Simulation summary

Compound; System; Theory; Remark; Change from r2SCAN in the barrier to migrate 10 Å from its lowest site [eV]
an extra Mo atom in amorphous WO3; charge +6, mean over cells; RPA on r2SCAN's orbitals; "not checked against measurements; a learned potential made the glass; a saddle is unconfirmed; a lower path may be missing; the glass settles at the lowest site, which raises the barrier; from 1 of 2 cells"; -0.50